{"compound": "amorphous mixed oxide of indium, gallium and zinc in the atomic proportions 1:1:2", "system": "Ga atom (with a share of the trapped electrons; neighbours O at 1.86, 1.89 and 1.94 Å; nearest metal Ga at 2.48 Å; 1.39 Å from the defect) at an O vacancy with one H 2.1 Å away (charge -1; as H on metal; the missing O was bonded to 2 Ga and 1 Zn; the metals nearest to the vacant site are Ga at 1.4 Å, Ga at 1.4 Å, Zn at 2.1 Å, In at 3.1 Å and Zn at 3.1 Å)", "method": "HSE06 ΔSCF on r²SCAN geometries", "remark": "not checked against measurements; a learned potential made the glass; metals trap two of the electrons, and in HSE06 such forms are almost never as stable as charge +1; without the cell's charged background, about 0.2 eV higher per unit of positive charge", "E_B(Ga 2p) − ⟨E_B(Ga 2p, defect-free film)⟩ [eV]": -0.66}
{"compound": "decomposition of *CH3OH to *CH3 and *OH on PF3-modified Mo(110) (PF3 coverage 3.6 nm⁻²)", "system": "slab area 1.12 × 10⁻¹⁴ cm² per cell", "method": "harmonic transition-state theory on RPBE//rev-vdW-DF2", "log10 of the forward rate constant in s⁻¹ at 200 °C": 2.4, "log10 of the forward rate constant in s⁻¹ at 300 °C": 4.5, "log10 of the forward rate constant in s⁻¹ at 400 °C": 5.9, "log10 of the backward rate constant in site⁻¹ s⁻¹ at 300 °C and unit coverages": -12.4}
{"compound": "wurtzite AlN", "space_group": "No. 186", "system": "pair made of a zirconium-for-aluminum substitution and a silicon-for-aluminum substitution, charge +1, spin 1/2, about C1 symmetry, nucleus: Al with 4 N at 1.88 to 1.90 Å, 3.28 Å from the atom with the most spin", "method": "HSE06", "remark": "the isotropic part lacks core polarization", "principal ²⁷Al hyperfine coupling of smallest magnitude [MHz]": 7.46, "aluminum-27 A-tensor principal value ranked second by magnitude [MHz]": 8.33, "largest-magnitude principal value of the ²⁷Al hyperfine tensor [MHz]": 11.0}
{"compound": "NiSi(010) slab with one Rh atom substituted at the Si site 3.3 Å below its Ni/Si-terminated surface", "system": "crystal axes b, a, c in order of increasing length", "method": "BEEF-vdW on rescaled rev-vdW-DF2 geometries", "remark": "the same calculation in rev-vdW-DF2 missed its lab check on pure metals", "reaction energy ΔE for host + Rh(s) → Rh-substituted host + Si(s) [eV]": 0.79, "seg. energy (ref. like site at depth 5.0 Å, negative favors this site) [eV]": -0.93}
{"compound": "Hf0.5Zr0.5O2 in the polar orthorhombic (Pca2₁) phase with anion-site N (3.12%) and compensating vacancies on 1.56% of the O sites", "system": "film orientation (001), -2% biaxial strain, single quasi-random Hf16Zr16O61N2 supercell, lowest unconstrained path located for switching 32 formula units", "method": "r²SCAN", "remark": "not checked against measurements; the path passes a structure below both polar states", "energy barrier to polarisation reversal, ΔE_b [meV per formula unit]": 40.2}
{"compound": "step Ir(CH2CHCH2)(CO)3* + O* → Ir(CH2CCH2)(CO)3* + OH* on Ir(211) with a preadsorbed O coverage of 7.7 nm⁻²", "system": "slab area 1.82 × 10⁻¹⁴ cm² per cell", "method": "rev-vdW-DF2", "remark": "this method missed its lab check on clean surfaces' barriers; the barrier may be too high, as the path starts above the reactants' lowest state; the clean surface was searched harder than the layer; the clean surface's cell may differ in width; the clean surface's value is doubtful", "ΔE_TS relative to the clean surface (gas-phase reference for both) [eV]": 4.15}
{"compound": "reaction Ni(tmeda)Cl* → NiCl* + tmeda* on Ni(111)", "system": "tmeda: tetramethylethylenediamine", "method": "harmonic transition-state theory on optB88-vdW//rev-vdW-DF2", "remark": "the same calculation in rev-vdW-DF2 missed its lab check on barriers; only an estimate, as no saddle converged", "log10 of the forward rate constant in s⁻¹ at 200 °C": -0.3, "log10 of the forward rate constant in s⁻¹ at 300 °C": 2.0, "log10 of the forward rate constant in s⁻¹ at 400 °C": 3.7, "log10 of the backward rate constant in site⁻¹ s⁻¹ at 300 °C and unit coverages": 9.0}
{"compound": "the reaction CoH(PF3)3* → Co(PF3)3* + H* on Co(0001)", "method": "harmonic transition-state theory on r²SCAN+rVV10//rev-vdW-DF2", "remark": "the same calculation in rev-vdW-DF2 missed its lab check on barriers", "log10 of the forward rate constant in s⁻¹ at 200 °C": 10.7, "log10 of the forward rate constant in s⁻¹ at 300 °C": 11.0, "log10 of the forward rate constant in s⁻¹ at 400 °C": 11.2}
{"compound": "MoCl5/In0.5Ga0.5As(110), clean surface", "system": "molecular adsorption, coverage 0.69 nm⁻²", "method": "HSE06-D3//r²SCAN+rVV10", "remark": "the same calculation in r2SCAN+rVV10 missed its lab check; partly dissociated, with a bond stretched by over 18%; the alloy is an ordered stand-in", "ΔE_ads (negative means binding) [eV]": -2.85}
{"compound": "interstitial H near the Si3N4/GaN(1-100) interface", "system": "0.8 Å from interface 2 in a-Si3N4, bonded to 1 N for q = +1 and to 1 Ga + 1 Si for q = -1", "method": "HSE06", "remark": "one site in one model; one charge is only metastable; this method missed its lab check; includes rebonding", "ΔQ (+1/0) [amu^½ Å]": 7.5}
{"compound": "adsorbed SiH3SiH2SiH2 on CoSi(100) (mixed Co/Si termination, CO precoverage 3.4 nm⁻²)", "system": "slab area 1.17 × 10⁻¹⁴ cm² per cell", "method": "rev-vdW-DF2", "remark": "this method missed its lab check on clean surfaces; an adsorbate has partly split; an adsorbed state may be short-lived", "coverage-induced change in adsorption energy from the clean surface (positive if weaker) [eV]": 0.65}
{"compound": "HfZrO4", "space_group": "Pc", "system": "La on Zr's site next to Sc on Hf's site, polar orthorhombic phase, Hf and Zr in alternate (001) planes, charge -1, spin 1/2, about C1 symmetry, nucleus: Zr with 7 O at 2.03 to 2.28 Å, 2.09 Å from the atom with the most spin", "method": "HSE06", "remark": "this charge is never the stable one; the isotropic part is numerically unsure by about 3 MHz; the isotropic part lacks core polarization", "smallest-magnitude principal value of the ⁹¹Zr hyperfine tensor [MHz]": 13.8, "⁹¹Zr principal hyperfine coupling constant of intermediate magnitude [MHz]": 14.9, "zirconium-91 principal hyperfine coupling (largest in magnitude) [MHz]": 15.9}
{"compound": "interstitial F in amorphous In-Zn-O with an In/Zn atomic ratio of 1/5", "system": "site where it relaxes to a fluoride ion in the -1 charge state, d(F–Zn) = 2.12, 2.15, 2.19 Å, E_F = E_C, μ_F = ½E(F2)", "method": "HSE06 (relaxed in HSE06)", "remark": "a learned potential made the glass; not checked against measurements; one site in one model", "E_form, charge state -1 [eV]": -3.02}
{"compound": "the aqueous conversion of [La(C6H6O7)(H2O)7]⁺ (capped square antiprismatic, singlet, ligand bound by 2 carboxyl O, protonated at alcohol O and carboxyl O) to [La(C6H6O7)(H2O)5]⁺ (dodecahedral, singlet, ligand bound by 1 alcohol OH and 2 carboxyl O, protonated at carboxyl O and coordinated alcohol O)", "system": "balanced by liquid water; ligand, in any protonation state: citrate", "method": "LC-ωPBE-D3(BJ)/SMD//B3LYP-D4 with no outer waters", "remark": "not checked against measurements", "standard free energy change ΔG° at 25 °C [kJ/mol]": -29.5}
{"compound": "elementary step *H2O + *O → 2 *OH over Rh(100)", "method": "harmonic transition-state theory on optB88-vdW//rev-vdW-DF2", "remark": "the same calculation in rev-vdW-DF2 missed its lab check on barriers; a lower minimum than the products' lies just after the saddle; the saddle is mainly another motion than the bond's breaking", "log10 of the backward rate constant in site⁻¹ s⁻¹ at 300 °C and unit coverages": 10.0}
{"compound": "Pd2Si", "space_group": "No. 189", "system": "interstitial germanium atom", "method": "PBEsol on r²SCAN geometries", "remark": "not checked against measurements", "heat of solution of Ge from bulk germanium [eV]": 0.29}
{"compound": "Si on Ga's site near the interface of amorphous SiO2 on amorphous InGaZnO4", "system": "6.2 Å into the amorphous InGaZnO4 from interface 2, at a site bonded to 5 O", "method": "r²SCAN", "remark": "one site in one model; shallow levels aren't counted", "charge state stable throughout the band gap of amorphous InGaZnO4 [e]": 1}
{"compound": "a single Ta adatom on Cu(111) under 3% of biaxial tension", "method": "PBEsol", "remark": "not checked against measurements", "activation energy for adatom hopping along the easiest direction [eV]": 0.070}
{"compound": "Ge", "space_group": "No. 227", "system": "Ge-site N impurity at the 90-degree Shockley partial dislocation, Burgers vector 1/6⟨112⟩, line along ⟨110⟩, glide plane (111), core structure: glide set, with the double-period reconstruction, one defect per 16.1 Å of line", "method": "r²SCAN", "nearest-neighbour distance of N in the bulk, charge state -1 [Å]": 1.94, "net charge on the nitrogen atom from Löwdin population analysis, for the bulk defect with total charge -1 [e]": -0.76}
{"compound": "amorphous In-Ga-O with In:Ga = 2:1", "system": "O atom (neighbours In at 2.12 Å (which has 5 O), In at 2.13 Å (5 O), Ga at 2.20 Å (5 O), In at 2.38 Å (6 O); 2.22 Å from the defect) at an O vacancy (charge +2; the missing O was bonded to 4 In; nearest metals In at 2.2 Å, In at 2.3 Å, In at 2.3 Å, In at 2.5 Å and In at 3.6 Å)", "method": "r²SCAN", "remark": "not checked against measurements; a learned potential made the glass; without the cell's charged background, about 0.2 eV higher per unit of positive charge; with the core hole its sign may differ", "initial-state contribution to the O 1s binding energy shift from the average over O atoms in the defect-free film [eV]": 0.27, "initial-state O 1s core-level binding energy shift relative to the same atom in the defect-free structure [eV]": 0.83}
{"compound": "single In adatom at an A step (with a square microfacet) of Re(0001)", "method": "RPBE", "remark": "the same calculation in r2SCAN+rVV10 missed its lab check on barriers", "migration barrier on the upper terrace, by hopping [eV]": 0.049, "diffusion barrier for hopping along the lower step edge [eV]": 0.265, "descent saddle-point energy for the hop mechanism, relative to the upper-edge adsorption site [eV]": 0.108, "saddle-point energy for hopping down the step relative to the terrace-diffusion saddle point [eV]": 0.157, "E_ex for descent of the step (from the upper edge) [eV]": 0.796, "step-edge (Ehrlich–Schwoebel) barrier for interlayer exchange, descent saddle minus terrace saddle [eV]": 0.845}
{"compound": "zinc blende SiGe", "system": "iridium-for-silicon substitution, ordered alloy, total magnetic moment 1 μB for q = 0 and 0 μB for q = -1", "method": "HSE06", "remark": "the same atoms are lower as another defect; the spin is unsure; such values missed their lab check", "emission FWHM at 0 K for hole capture in charge state -1 [eV]": 0.12}
{"compound": "hydroxylated α-Al2O3(0001), with 15.3 bridging OH per nm²", "system": "reaction O-TaCl4* + H2O → O-TaCl3(OH)* + HCl (co-reactant's ligand exchange; following O-H* + TaCl5 → O-TaCl4* + HCl; the grafted Ta is bonded to one O and two OH of the surface), 1.37 nm² cell", "method": "RPBE//r²SCAN+rVV10", "remark": "not checked against measurements", "binding energy of the reactant to the surface (negative if bound) [eV]": -0.29, "ΔE_rxn (separated reactants → separated products) [eV]": 0.05, "net energy change from isolated reactants to isolated products at the most favorable site examined [eV]": -0.02}
{"compound": "clean rutile TiO2(110)", "system": "ordered monolayer of the sulfonic acid C4H10O3S (R-SO3H → RSO3* + H*, R = butyl, H* on a surface anion), 5.23 molecules/nm², 2 per cell", "method": "rev-vdW-DF2", "remark": "this kind of calculation missed its lab check; sensitive to the slab's thickness; such tilts were far too large; not every molecule is bonded to the surface; protons moved, so the layer isn't quite the equation's product", "average tilt of the tails away from the perpendicular to the surface [degrees]": 22.5}
{"compound": "MoHF5 + SiH4 → MoH2F4 + SiH3F (gas-phase ligand exchange)", "method": "PW6B95-D3(BJ)//ωB97X-D3(BJ)", "remark": "not checked against measurements; a lower saddle may exist", "ΔH‡ (298 K, singlet path, vs. separated reactants) [kJ/mol]": 51.2}
{"compound": "amorphous mixed oxide of indium, gallium and zinc in the atomic proportions 5:1:6", "system": "Zn atom (neighbours O at 1.90, 1.98 and 2.00 Å; nearest metal Zn at 2.80 Å; 1.89 Å from the defect) with the most spin in its sphere at an O vacancy with one H 2.7 Å away (charge 0; as H on metal; the missing O was bonded to 1 In and 3 Zn; the metals nearest to the vacant site are Zn at 1.9 Å, Zn at 2.0 Å, In at 2.2 Å, Zn at 2.2 Å and Zn at 3.1 Å)", "method": "r²SCAN", "remark": "a learned potential made the glass; it may ionize in a larger cell; this form is never the stable one in HSE06", "N_s↑ − N_s↓ in the atom's PAW sphere [electrons]": 0.054, "l = 1 projected spin population in the atom's PAW augmentation sphere [electrons]": 0.042, "spin-up minus spin-down d occupation in the atom's PAW sphere [electrons]": 0.006}
{"compound": "polar orthorhombic (Pca21) HfO2 with Y on 6.25% of the cation sites and compensating vacancies on 1.56% of the O sites", "system": "(111) film at -3% biaxial strain, one quasi-random Hf30Y2O63 cell, uniform polarization reversal with oxygen crossing the cation planes, through Pbcm", "method": "r²SCAN+rVV10", "remark": "this method missed its lab check; real films switch at far lower fields", "forward-switching intrinsic E_c, from the steepest gradient of the energy–polarization path [MV/cm]": 15.5, "E_c (intrinsic, max. path slope, backward) [MV/cm]": 15.1}
{"compound": "interstitial hydrogen in amorphous indium gallium zinc oxide (In:Ga:Zn = 4:2:3)", "system": "168-atom supercell, sample 5", "method": "r²SCAN + transition-state theory", "remark": "a learned potential made the glass; the activation energy is too high, to judge by measurements", "log10 of the diffusion pre-exponential factor D_0 in cm²/s, charge state +1, 100 to 400 °C": -0.7}
{"compound": "InGaZnO4 (R3m) containing 1.4×10²¹ cm⁻³ of Sb_Zn defects (11.1% of Zn sites)", "system": "Ga and Zn on separate crystal planes, periodically arranged neutral dopants, cell fixed to the undoped r2SCAN one, site point group m, spin-orbit interaction omitted", "method": "LAK on r²SCAN geometries", "remark": "not checked against measurements; another form is close in energy, and other methods may prefer it", "dopant scattering strength for electrons 1.51 eV from the band edge at scattering vector 0.73 Å⁻¹, as rms matrix element times cell volume [eV Å³]": 150}
{"compound": "clean tantalum (110) surface", "system": "ordered monolayer of the thiol C11H24S (R-SH → RS* + ½ H2, R = undecyl), 3.72 molecules/nm², 2 per cell", "method": "r²SCAN+rVV10 on rev-vdW-DF2 geometries", "remark": "this kind of calculation missed its lab check; such changes were mostly too negative", "work-function modification Δϕ due to the coating [eV]": -2.23}
{"compound": "amorphous Si3N4 with 4.3 NH2 and 4.3 NH per nm²", "system": "etch step (*N)2(*NH)Si(NH2) + HF(g) + H2O(g) → (*N)2(*NH)SiF + H2O(g) + NH3(g) (HF replacing NH2, with H2O as the proton's relay), at the Si that starts bonded to N at 1.71, N at 1.71, N at 1.81 and N at 1.85 Å, whose 1.71 Å bond breaks, 1.16 nm² cell", "method": "rev-vdW-DF2//r²SCAN+rVV10", "remark": "not checked against measurements; one patch of a glass that a learned potential made; one site of one small amorphous model; the surface is metastable, as it has a lower form", "total adsorption energy of the two co-adsorbed reactants (negative for exothermic adsorption) [eV]": -1.68}
{"compound": "a-Ga2O3", "system": "O atom (of a hydroxyl; neighbours Ga at 1.89 Å (which has 5 O), Ga at 1.99 Å (4 O); H at 0.987 Å; 0.99 Å from the defect) at interstitial H (charge -1; as a hydroxyl; nearest metals Ga at 2.4 Å, Ga at 2.5 Å, Ga at 2.7 Å, Ga at 2.7 Å and Ga at 2.8 Å)", "method": "r²SCAN", "remark": "not checked against measurements; a learned potential made the glass; metals trap two of the electrons; without the cell's charged background, about 0.2 eV higher per unit of positive charge; with the core hole its sign may differ", "initial-state contribution to the O 1s binding energy shift from the average over O atoms in the defect-free film [eV]": 0.15, "initial-state O 1s core-level binding energy shift relative to the same atom in the defect-free structure [eV]": -0.30}